crystal; system; method; remark; log10 of the fractional coverage of physisorbed or chemisorbed intact molecules in equilibrium with the gas at 250 °C, not counting reactions
Si(100) (2×1) reconstructed surface with every dimer atom capped by one Cl; (tert-butyl)phosphine adsorbed, in-plane cell area 1.18 nm², pressure of the gas 10 Pa; transition-state theory on rev-vdW-DF2//r²SCAN+rVV10; not checked against measurements; -10.0